First-principles data

We ran r2SCAN+SOC on holes in KAsOF4 in P2_1/c, #14 (remark: The holes are so heavy that they may hop rather than move in bands, which the calculation assumes) and found that its absolute Seebeck coefficient S(T = 900 K) at doping level N = 1e+18 cm⁻³ is 826 μV/K, its absolute Seebeck coefficient S(T = 900 K) at doping level N = 1e+19 cm⁻³ is 627 μV/K, its absolute Seebeck coefficient S(T = 900 K) at doping level N = 1e+20 cm⁻³ is 429 μV/K and its absolute Seebeck coefficient S(T = 900 K) at doping level N = 1e+21 cm⁻³ is 229 μV/K.
We ran r2SCAN+U on Sr2Cr3O8 in P-1 (at 300 K) and found that its κL along a in a single 100 nm grain is 5.4 W/(m·K), its single-grain lattice thermal conductivity κl (b axis, 100 nm grain) is 4.7 W/(m·K) and its phonon thermal conductivity in the c direction inside one 100 nm grain is 4.0 W/(m·K).
We ran HSE06+SOC on SnCuSeF in P4/nmm, #129 and found that its electrical conductivity per relaxation time σ/τ of the undoped material at 600 K is 0.00013 ×10¹⁸ per Ω m s and its electrical conductivity per relaxation time σ/τ of the undoped material at 900 K is 0.012 ×10¹⁸ per Ω m s.
When the calcium scandium ruthenium oxide CaScRuO6 in P-31c, #163 is calculated with r2SCAN, the DOS-weighted average phonon frequency ωav is 349 cm^-1, the equivalent Debye temperature for the first phonon frequency moment is 670 K, the width of the largest phonon bandgap is 37 cm^-1, the zero-point vibrational energy is 64.9 meV per atom and the specific heat at constant volume at 298 K is 0.614 J g⁻¹ K⁻¹.
When strontium lutetium oxide in Pnma, #62 is calculated with r2SCAN, the frequency of the strongest IR mode is 264 cm^-1, the IR intensity of the most intense mode is 1794 km/mol, the total infrared intensity is 5205 km/mol and the ωLO,max is 624 cm^-1.
We ran r2SCAN on In6TeO12 in R-3, #148 and found that its static dielectric constant is 15.
We ran r2SCAN on L12 Cu3Pd in Pm-3m, #221 (at 300 K) (remark: metallic, and in good metals electrons carry most of the heat; the lattice part leaves out scattering by electrons, so may be too high) and found that its electronic thermal conductivity from the Wiedemann–Franz law at room temperature is 270 W/(m·K), its lattice thermal conductivity is 6.8 W/(m·K), its monoisotopic lattice thermal conductivity is 6.9 W/(m·K), its polycrystalline lattice thermal conductivity (100 nm grain size) is 5.6 W/(m·K), its lattice thermal diffusivity αL is 2.1 mm²/s, its CV/V is 3.17 MJ/(m³ K) and its specific-heat-weighted anharmonic phonon linewidth in percent of frequency is 2.0.
When the sodium uranium bromide Na2UBr6 in P-3m1, #164 is calculated with r2SCAN+U, the lattice vibrational free energy at 50 K is 17 meV per atom, the lattice vibrational free energy at 100 K is 8 meV per atom, the lattice vibrational free energy at 200 K is -25 meV per atom, the lattice vibrational free energy at 298 K is -69 meV per atom, the lattice vibrational free energy at 600 K is -248 meV per atom and the lattice vibrational free energy at 1000 K is -546 meV per atom.
We ran HSE06+SOC on holes in sodium cadmium vanadium oxide NaCdVO4 in Cmcm, #63 and found that its (PF/τ)_max (300 K) is 10 ×10¹⁰ W/(m K² s), its (PF/τ)_max (600 K) is 27 ×10¹⁰ W/(m K² s) and its (PF/τ)_max (900 K) is 37 ×10¹⁰ W/(m K² s).
When Ga5P3Se3 in Pmm2, #25 is calculated with r2SCAN, the maximum longitudinal piezoelectric stress coefficient is 0.22 C m⁻², the maximum longitudinal piezoelectric strain coefficient is 1.9 pC/N, the largest shear component of the piezoelectric strain tensor is 4.1 pC/N, the abs(dh) is 1.3 pC/N, the largest longitudinal piezoelectric voltage constant is 19.0 mV m/N and the largest squared electromechanical coupling coefficient for thickness vibration is 0.4 %.
When scandium(III) telluride in P2_1/m, #11 (at 600 K) is calculated with r2SCAN+rVV10, the frequency below which phonons contribute 50% of κL in 100 nm grains is 43 cm^-1 and the frequency below which phonons contribute 90% of κL in 100 nm grains is 98 cm^-1.
We ran r2SCAN on cesium iodate in R3m, #160 (at 300 K) and found that its lattice thermal conductivity along the a axis is 1.1 W/(m·K), its κ_lat (b axis) is 1.1 W/(m·K) and its κL along c is 1.0 W/(m·K).